formula & symmetry & case & functional & remark & result \\
\hline
ReZrSe4 & Cmmm & - & r²SCAN & - & energy of formation -0.64 eV/atom \\
InBi & Fm-3m & - & WC & - & bulk modulus 50 GPa \\
Sn2Si5C & I-4 & under biaxial strain of +2.4% in the (001) plane & HSE06 & - & calculated band gap 0.51 eV \\
LiNaBi2S4 & P2/m & - & PET-MAD-S 1.6 (machine-learned potential) & without LO-TO splitting & top optical phonon 265 cm-1 \\
TiRh2Al5 & Cm & on the lattice of TiNi2Al5 & r²SCAN & - & calculated band gap 0.00 eV \\
C12H6N2O2S & P21/c & pressurized to 6 GPa & HSE06+D3 & - & calculated band gap 2.44 eV \\
WAg2Ni2 & C2/m & under biaxial strain of -3% in the (001) plane & r²SCAN & - & lattice constant a 8.457 Å; lattice constant c 6.874 Å; density 11.96 g/cm³; mean distance to the nearest neighbour 2.506 Å; shortest distance from W to its first shell of neighbours 2.460 Å \\
Ti3MoRu3Co & P4mm & (100) plane strained biaxially by +3%, remaining dimensions unchanged & CHGNet 0.3.0 (machine-learned potential) & - & energy relative to the unstrained cell 29.66 meV/atom; mean in-plane stress, positive in tension 10.25 GPa \\